{"compound": "V4ZnGa3", "space_group": "No. 53", "method": "r2SCAN meta-GGA", "formation energy per atom [eV/atom]": -0.19}
{"compound": "NiCoO3", "space_group": "No. 2", "method": "r2SCAN+U shifted to the HSE06 gap", "n(0)": 2.98, "electronic contribution to the dielectric constant": 8.89, "n(589 nm)": 4.00, "long-wavelength Δn": 0.262, "birefringence (λ = 589 nm)": 1.007, "direct absorption onset at α = 1 μm⁻¹ [eV]": 2.11}
{"compound": "LaCoAl3", "space_group": "No. 62", "method": "r2SCAN meta-GGA", "mean atomic volume [A^3/atom]": 18.6}
{"compound": "GaCrS3", "space_group": "No. 15", "method": "r2SCAN meta-GGA", "formation energy per atom [eV/atom]": -0.91}
{"compound": "CsK3Tl2Br6", "space_group": "No. 12", "method": "HSE06 hybrid DFT", "theoretical band-gap energy [eV]": 4.54}
{"compound": "Pd4Pt4Sb", "space_group": "No. 139", "method": "r2SCAN meta-GGA", "unscreened free-electron (Drude) plasma energy [eV]": 5.09, "minimum principal-axis bare plasma energy ħω_p,min [eV]": 4.91, "lowest-energy plasmon [eV]": 23.63, "−ε′/ε″ (633 nm)": 0.53, "fraction of incident sunlight absorbed by an opaque specimen [%]": 29, "visible light transmission (VLT) through a 10 nm film [%]": 20}
{"compound": "CaLa2PdPt2Sn3", "space_group": "Amm2", "method": "r2SCAN meta-GGA", "C11 [GPa]": 142, "C12 [GPa]": 68.4, "C13 [GPa]": 70.3, "C22 [GPa]": 150, "C23 [GPa]": 55.4, "C33 [GPa]": 144}
{"compound": "Hg2GeS4", "space_group": "No. 121", "method": "r2SCAN+rVV10 shifted to the HSE06 gap", "theoretical optical absorption onset relative to Eg [eV]": 0.03, "direct absorption onset at α = 10 μm⁻¹ [eV]": 3.06, "coefficient of direct absorption for 589 nm light [per μm]": 0.95, "theoretical maximum power conversion efficiency of a 0.5 μm thick solar cell from direct absorption [%]": 19.7}